Simulation summary

[r2SCAN] monoclinic Ga2O3, W on the Ga site (W(Ga)), global-minimum configuration found for each charge state (remark: the supercell may bias an open shell's anisotropy; not checked against measurements): lowest principal value of the force dipole tensor at defect charge q = +2, Fermi level at the top of the valence band (positive when it dilates the crystal) = 2.5 eV, middle principal elastic dipole moment at charge +2, Fermi level at VBM (sign convention: positive expands the crystal) = 6.6 eV, maximum eigenvalue of the elastic dipole tensor P_ij for q = +2 and E_F = E_VBM (positive = expansive) = 8.7 eV
[DD-r²SCAN] A-La2O3, Sr on the La site (Sr(La)), global-minimum configuration found for each charge state (remark: not checked against measurements): lowest principal value of the force dipole tensor at defect charge q = -1, Fermi level at the top of the valence band (positive when it dilates the crystal) = 0.5 eV, middle principal elastic dipole moment at charge -1, Fermi level at VBM (sign convention: positive expands the crystal) = 2.7 eV, maximum eigenvalue of the elastic dipole tensor P_ij for q = -1 and E_F = E_VBM (positive = expansive) = 2.7 eV
[r2SCAN] 4H-SiC (P63mc), Cu on Si's site, in its lowest form at each charge (remark: not checked against measurements): lowest principal value of the force dipole tensor at defect charge q = -2, Fermi level at the top of the valence band (positive when it dilates the crystal) = -1.2 eV, middle principal elastic dipole moment at charge -2, Fermi level at VBM (sign convention: positive expands the crystal) = 5.5 eV, maximum eigenvalue of the elastic dipole tensor P_ij for q = -2 and E_F = E_VBM (positive = expansive) = 14.3 eV
[PBEsol] c-In2O3, interstitial Ge atom (Ge(i)), in the lowest-energy configuration along its migration path (remark: a rival form or path lies close; not checked against measurements): lowest principal value of the force dipole tensor at defect charge q = +2, Fermi level at the top of the valence band (positive when it dilates the crystal) = 14.2 eV, middle principal elastic dipole moment at charge +2, Fermi level at VBM (sign convention: positive expands the crystal) = 14.2 eV, maximum eigenvalue of the elastic dipole tensor P_ij for q = +2 and E_F = E_VBM (positive = expansive) = 23.2 eV
[r2SCAN] monoclinic ZrO2 (P21/c), Al on Zr's site, in its lowest form at each charge (remark: not checked against measurements): lowest principal value of the force dipole tensor at defect charge q = -1, Fermi level at the top of the valence band (positive when it dilates the crystal) = -15.0 eV, middle principal elastic dipole moment at charge -1, Fermi level at VBM (sign convention: positive expands the crystal) = -4.4 eV, maximum eigenvalue of the elastic dipole tensor P_ij for q = -1 and E_F = E_VBM (positive = expansive) = -0.8 eV
[HSE06] Si, complex of a monovacancy and a B substitutional (V(Si)–B(Si)), global-minimum configuration found for each charge state: P_min (q = 0), lowest principal value of the elastic dipole tensor P_ij (P > 0 for expansion) = -26.3 eV, P_2 (q = 0), elastic dipole tensor eigenvalue with P_1 ≤ P_2 ≤ P_3 (positive for expansion) = -10.2 eV, highest principal component of the elastic dipole tensor, P_max (charge state 0, positive for expansion of the host) = -5.1 eV
[r2SCAN] Mo, interstitial H atom (H(i)), in the lowest-energy configuration along its migration path (remark: the same calculation in PBEsol missed its lab check): lowest principal elastic dipole moment (positive sign: defect expands the lattice) = 4.8 eV, median of the three elastic dipole tensor eigenvalues (positive when the crystal tends to expand) = 5.3 eV, maximum eigenvalue of the elastic dipole tensor P_ij (positive = expansive) = 5.3 eV
[r2SCAN] Ru, complex of a monovacancy and a Cu substitutional (V(Ru)–Cu(Ru)), in the lowest-energy configuration along its migration path (remark: the same calculation in PBEsol missed its lab check): lowest principal elastic dipole moment (positive sign: defect expands the lattice) = -12.4 eV, median of the three elastic dipole tensor eigenvalues (positive when the crystal tends to expand) = -11.0 eV, maximum eigenvalue of the elastic dipole tensor P_ij (positive = expansive) = -8.6 eV
[r2SCAN] o-HfO2 (Pca21), complex of Ti on the Hf site and C on the O site (Ti(Hf)–C(O)), global-minimum configuration found for each charge state (remark: the pair may not be bound; the supercell may bias an open shell's anisotropy; not checked against measurements): lowest principal value of the force dipole tensor at defect charge q = -3, Fermi level at the top of the valence band (positive when it dilates the crystal) = 7.3 eV, middle principal elastic dipole moment at charge -3, Fermi level at VBM (sign convention: positive expands the crystal) = 17.3 eV, maximum eigenvalue of the elastic dipole tensor P_ij for q = -3 and E_F = E_VBM (positive = expansive) = 21.1 eV
[HSE06] rutile GeO2 (P42/mnm), Ti on the Ge site (Ti(Ge)), global-minimum configuration found for each charge state (remark: the supercell may bias an open shell's anisotropy; not checked against measurements): lowest principal value of the force dipole tensor at defect charge q = -1, Fermi level at the top of the valence band (positive when it dilates the crystal) = 4.5 eV, middle principal elastic dipole moment at charge -1, Fermi level at VBM (sign convention: positive expands the crystal) = 12.1 eV, maximum eigenvalue of the elastic dipole tensor P_ij for q = -1 and E_F = E_VBM (positive = expansive) = 14.5 eV
[r2SCAN] β-Si3N4, interstitial O atom (O(i)), global-minimum configuration found for each charge state (remark: not checked against measurements): P_min (q = 0), lowest principal value of the elastic dipole tensor P_ij (P > 0 for expansion) = -1.4 eV, P_2 (q = 0), elastic dipole tensor eigenvalue with P_1 ≤ P_2 ≤ P_3 (positive for expansion) = 5.8 eV, highest principal component of the elastic dipole tensor, P_max (charge state 0, positive for expansion of the host) = 8.1 eV
[r2SCAN] AlN, interstitial Cl atom (Cl(i)), in the lowest-energy configuration along its migration path (remark: not checked against measurements): lowest principal value of the force dipole tensor at defect charge q = +1, Fermi level at the top of the valence band (positive when it dilates the crystal) = 10.7 eV, middle principal elastic dipole moment at charge +1, Fermi level at VBM (sign convention: positive expands the crystal) = 17.2 eV, maximum eigenvalue of the elastic dipole tensor P_ij for q = +1 and E_F = E_VBM (positive = expansive) = 36.2 eV
[HSE06] C (Fd-3m), interstitial O, in the lowest form on its migration path (remark: the same calculation in r2SCAN missed its lab check): P_min (q = 0), lowest principal value of the elastic dipole tensor P_ij (P > 0 for expansion) = 7.1 eV, P_2 (q = 0), elastic dipole tensor eigenvalue with P_1 ≤ P_2 ≤ P_3 (positive for expansion) = 10.3 eV, highest principal component of the elastic dipole tensor, P_max (charge state 0, positive for expansion of the host) = 67.3 eV
[HSE06] cubic Y2O3 (Ia-3), Ni on Y's site, in its lowest form at each charge (remark: not checked against measurements): lowest principal value of the force dipole tensor at defect charge q = +1, Fermi level at the top of the valence band (positive when it dilates the crystal) = -19.1 eV, middle principal elastic dipole moment at charge +1, Fermi level at VBM (sign convention: positive expands the crystal) = -19.1 eV, maximum eigenvalue of the elastic dipole tensor P_ij for q = +1 and E_F = E_VBM (positive = expansive) = -15.2 eV
[DD-r²SCAN] GaP, complex of a P monovacancy and a Ga monovacancy (V(P)–V(Ga)), global-minimum configuration found for each charge state (remark: not checked against measurements): P_min (q = 0), lowest principal value of the elastic dipole tensor P_ij (P > 0 for expansion) = -2.7 eV, P_2 (q = 0), elastic dipole tensor eigenvalue with P_1 ≤ P_2 ≤ P_3 (positive for expansion) = 2.4 eV, highest principal component of the elastic dipole tensor, P_max (charge state 0, positive for expansion of the host) = 2.4 eV
[HSE06] α-Al2O3 (R-3c), complex of the O self-interstitial and the O self-interstitial (O(i)–O(i)), global-minimum configuration found for each charge state (remark: the supercell may bias an open shell's anisotropy; not checked against measurements): lowest principal value of the force dipole tensor at defect charge q = +2, Fermi level at the top of the valence band (positive when it dilates the crystal) = 28.1 eV, middle principal elastic dipole moment at charge +2, Fermi level at VBM (sign convention: positive expands the crystal) = 34.1 eV, maximum eigenvalue of the elastic dipole tensor P_ij for q = +2 and E_F = E_VBM (positive = expansive) = 48.3 eV
[PBEsol] alpha-quartz SiO2, complex of an O monovacancy and N on the O site (V(O)–N(O)), in the lowest-energy configuration along its migration path (remark: a rival form or path lies close; not checked against measurements): lowest principal value of the force dipole tensor at defect charge q = -1, Fermi level at the top of the valence band (positive when it dilates the crystal) = -5.2 eV, middle principal elastic dipole moment at charge -1, Fermi level at VBM (sign convention: positive expands the crystal) = 0.2 eV, maximum eigenvalue of the elastic dipole tensor P_ij for q = -1 and E_F = E_VBM (positive = expansive) = 3.2 eV
[r2SCAN] InGaZnO4 (P2/m), Hf on the In site (Hf(In)), cations ordered, energetically most favourable configuration at each charge (remark: not checked against measurements): lowest principal value of the force dipole tensor at defect charge q = +1, Fermi level at the top of the valence band (positive when it dilates the crystal) = -2.7 eV, middle principal elastic dipole moment at charge +1, Fermi level at VBM (sign convention: positive expands the crystal) = -0.1 eV, maximum eigenvalue of the elastic dipole tensor P_ij for q = +1 and E_F = E_VBM (positive = expansive) = 3.1 eV
[HSE06] GaN, Pt on the Ga site (Pt(Ga)), global-minimum configuration found for each charge state (remark: not checked against measurements): lowest principal value of the force dipole tensor at defect charge q = +1, Fermi level at the top of the valence band (positive when it dilates the crystal) = 0.6 eV, middle principal elastic dipole moment at charge +1, Fermi level at VBM (sign convention: positive expands the crystal) = 8.8 eV, maximum eigenvalue of the elastic dipole tensor P_ij for q = +1 and E_F = E_VBM (positive = expansive) = 10.7 eV
[r2SCAN] zircon (ZrSiO4), interstitial Cu atom (Cu(i)), in the lowest-energy configuration along its migration path (remark: not checked against measurements): lowest principal value of the force dipole tensor at defect charge q = +1, Fermi level at the top of the valence band (positive when it dilates the crystal) = 6.3 eV, middle principal elastic dipole moment at charge +1, Fermi level at VBM (sign convention: positive expands the crystal) = 11.3 eV, maximum eigenvalue of the elastic dipole tensor P_ij for q = +1 and E_F = E_VBM (positive = expansive) = 13.0 eV
[PBEsol] cubic Sc2O3, interstitial Li atom (Li(i)), in the lowest-energy configuration along its migration path (remark: a rival form or path lies close; not checked against measurements): lowest principal value of the force dipole tensor at defect charge q = +1, Fermi level at the top of the valence band (positive when it dilates the crystal) = 3.9 eV, middle principal elastic dipole moment at charge +1, Fermi level at VBM (sign convention: positive expands the crystal) = 5.0 eV, maximum eigenvalue of the elastic dipole tensor P_ij for q = +1 and E_F = E_VBM (positive = expansive) = 7.0 eV
[PBEsol] theta-CuAl2 (I4/mcm), Ga on Al's site (remark: not checked against measurements): lowest principal elastic dipole moment (positive sign: defect expands the lattice) = 0.0 eV, median of the three elastic dipole tensor eigenvalues (positive when the crystal tends to expand) = 0.3 eV, maximum eigenvalue of the elastic dipole tensor P_ij (positive = expansive) = 0.4 eV
[RPBE] C54-TiSi2, complex of a Ti monovacancy and Pt on the Ti site (V(Ti)–Pt(Ti)), in the lowest-energy configuration along its migration path (remark: a rival form or path lies close; not checked against measurements): lowest principal elastic dipole moment (positive sign: defect expands the lattice) = -8.8 eV, median of the three elastic dipole tensor eigenvalues (positive when the crystal tends to expand) = -5.3 eV, maximum eigenvalue of the elastic dipole tensor P_ij (positive = expansive) = -0.2 eV
[PBEsol] cubic BAs (F-43m), interstitial H, in the lowest form on its migration path (remark: not checked against measurements): lowest principal value of the force dipole tensor at defect charge q = +1, Fermi level at the top of the valence band (positive when it dilates the crystal) = 4.2 eV, middle principal elastic dipole moment at charge +1, Fermi level at VBM (sign convention: positive expands the crystal) = 4.2 eV, maximum eigenvalue of the elastic dipole tensor P_ij for q = +1 and E_F = E_VBM (positive = expansive) = 11.3 eV